DFT results

Al4IrLaSi2 (P4/mmm, no. 123); DFT-r2SCAN; DOS(EF) 0.28 per eV per atom
CuZrMg (I4mm, no. 107); DFT-r2SCAN; DOS(EF) 0.71 per eV per atom